Simulation summary

When the complex formed by O on the C site and O on the C site in 4H-silicon carbide (4H polytype, charge -1, spin 1/2, on the hexagonal site of C and the hexagonal site of C, about C1 symmetry, nucleus: C with 4 Si at 1.86 to 1.94 Å, 4.68 Å from the atom with the most spin) is calculated with HSE06, the smallest-magnitude principal value of the ¹³C hyperfine tensor is 29.1 MHz, the intermediate-magnitude principal value of the ¹³C hyperfine tensor is 29.4 MHz, the principal ¹³C hyperfine coupling constant of largest magnitude is 35.7 MHz and the core-polarization correction to the ¹³C Fermi-contact hyperfine coupling is -1.57 MHz.

When Ti on C's site in C (Fd-3m) (charge -1, spin 1/2, about D2d symmetry, nucleus: C with 4 C at 1.54 Å, 4.36 Å from the atom with the most spin, mean of 8 alike) is calculated with HSE06, the smallest-magnitude principal value of the ¹³C hyperfine tensor is 1.48 MHz, the intermediate-magnitude principal value of the ¹³C hyperfine tensor is 1.56 MHz, the principal ¹³C hyperfine coupling constant of largest magnitude is 2.35 MHz and the core-polarization correction to the ¹³C Fermi-contact hyperfine coupling is -0.06 MHz.